We ran DFT (r2SCAN) on In3TlSe4 (I422, no. 97) and found that its density is 6.28 g/cm³, its energy above competing phases is 58 meV/atom and its cohesive energy is 3.04 eV/atom.
We ran DFT (r2SCAN) on Cu2Ba2O3 (C2/m, no. 12) and found that its density is 5.05 g/cm³, its energy above competing phases is 41 meV/atom and its cohesive energy is 4.75 eV/atom.
We ran DFT (r2SCAN) on Ti5Te8 (C2/m) and found that its density is 6.12 g/cm³, its energy above competing phases is -9 meV/atom, its cohesive energy is 4.05 eV/atom and its states at Fermi level is 0.36 per eV per atom.
We ran DFT (r2SCAN) on MoRh2O6 (P4_2/mnm, no. 136) and found that its density is 6.85 g/cm³, its energy above competing phases is -13 meV/atom, its cohesive energy is 5.16 eV/atom and its states at Fermi level is 0.27 per eV per atom.